DFT results

Task: estimate the DFT-r2SCAN result for CsBeVS3 (space group P2_1/m, #11).
Answer: cell volume per atom 22.6 Å³/atom